{"formula": "ordered Mg₀.₂₅Cd₀.₇₅Te", "sg": "P3m1, trigonal", "xc": "DFT (PBEsol)", "E_f [eV/atom]": -0.5}
{"formula": "LaGaO₃", "sg": "P6₃/mmc, hexagonal", "xc": "HSE06 hybrid DFT", "E_f [eV/atom]": -2.7}
{"formula": "Mo₃Cr", "sg": "Immm, orthorhombic", "xc": "RPA@r²SCAN", "E_f [eV/atom]": 0.1}
{"formula": "TaRuAl", "sg": "P6̄2m, hexagonal", "xc": "vdW-DF-cx", "remark": "doubtful: it includes the strain energy of another functional's geometry", "E_f [eV/atom]": -0.4}
{"formula": "Ir₄NiPd₃Si₄", "sg": "I4̄2m, tetragonal", "xc": "DFT-LDA", "remark": "doubtful: it includes the strain energy of another functional's geometry", "E_f [eV/atom]": -0.4}
{"formula": "Hg3ZnSe2STe", "sg": "Cm", "xc": "PET-OMAD-S (machine-learned potential)", "E_f [eV/atom]": -0.3}
{"formula": "MnCo2In", "sg": "Fm-3m", "xc": "RPA@PBEsol", "remark": "doubtful: it includes the strain energy of another functional's geometry", "E_f [eV/atom]": 0.0}
{"formula": "BaAg2Al", "sg": "R-3m", "xc": "MS2", "E_f [eV/atom]": -0.2}
{"formula": "MgZn₃S₂SeTe", "sg": "Pm, monoclinic", "xc": "PET-OMat-S (machine-learned potential)", "E_f [eV/atom]": -0.8}
{"formula": "Ag₂AsPN₄", "sg": "I4̄, tetragonal", "xc": "DFT (PBEsol)", "E_f [eV/atom]": 0.2}
{"formula": "LaRu₂RhB₂", "sg": "Cmmm, orthorhombic", "xc": "revTPSS", "remark": "doubtful: it includes the strain energy of another functional's geometry", "E_f [eV/atom]": -0.5}
{"formula": "Rb₂I₂BrCl", "sg": "Cm, monoclinic", "case": "SL with (m, n) = (1, 1)", "xc": "N12", "remark": "doubtful: it includes the strain energy of another functional's geometry", "E_f [eV/atom]": -1.2}